DFT (r2SCAN) run on Ca3Lu4O9 in R3 (remark: without LO-TO splitting) finished: top optical phonon = 670 cm-1
DFT (r2SCAN) run on rhombohedral Sr4PtO6 in R-3c (remark: without LO-TO splitting) finished: top optical phonon = 564 cm-1
DFT (r2SCAN) run on orthorhombic Cu2O3 (copper(III) oxide) in Cmmm (remark: without LO-TO splitting) finished: top optical phonon = 702 cm-1
r²SCAN+rVV10 run on Ga2TeSe2 in Cc (remark: without LO-TO splitting) finished: top optical phonon = 281 cm-1
DFT (r2SCAN) run on orthorhombic NdIr2B2 in Fddd (remark: without LO-TO splitting) finished: top optical phonon = 811 cm-1
DFT (r2SCAN) run on bixbyite-type promethium(III) oxide (remark: without LO-TO splitting) finished: top optical phonon = 557 cm-1
DFT (r2SCAN) run on half-Heusler YPdSb in F-43m (remark: without LO-TO splitting) finished: top optical phonon = 174 cm-1
DFT (r2SCAN) run on monoclinic La3Os2O10 in C2/m (remark: without LO-TO splitting) finished: top optical phonon = 759 cm-1
DFT (r2SCAN) run on monoclinic NaBaP3O6N3H3 in C2/m (remark: without LO-TO splitting) finished: top optical phonon = 3438 cm-1
DFT (r2SCAN) run on K2IrF6 in P-3m1 (remark: without LO-TO splitting) finished: top optical phonon = 609 cm-1
DFT (r2SCAN) run on monoclinic KEr(SO4)2 (potassium erbium double sulfate) in P21/c (remark: without LO-TO splitting) finished: top optical phonon = 1261 cm-1
r²SCAN+rVV10 run on BaSr2Te3 in P-3m1 (remark: without LO-TO splitting) finished: top optical phonon = 153 cm-1